{"formula": "TiRh₂Al", "sg": "I4/mmm, No. 139", "case": "neutral Ti vacancy defect (v(Ti)), 32-atom cell, chemical potentials of the pure elements", "xc": "r2SCAN+SOC", "remark": "doubtful: it includes the strain energy of another functional's geometry", "formation energy E_f [eV]": 3.00}
{"formula": "ScPt7", "sg": "Fm-3m", "case": "Pd substituting for Pt (next to 10 Pt and 2 Sc), 1 in 28", "xc": "rMS-RPBEl", "density of states within about 0.4 eV of the Fermi energy [states/eV per atom]": 0.942}
{"formula": "Ga3Al2N2Sb2P", "sg": "Cm", "xc": "r²SCAN", "density of states within about 0.4 eV of the Fermi energy [states/eV per atom]": 0.142, "enthalpy of mixing ΔH_mix from the Cm end members Ga₃Al₂N₂P₃ and Ga₃Al₂N₂Sb₃ [meV atom⁻¹]": 44.87}
{"formula": "K5LiSbAs", "sg": "R3m", "xc": "WC", "remark": "doubtful", "directionally averaged hole effective mass (harmonic mean) [mₑ]": 1.272}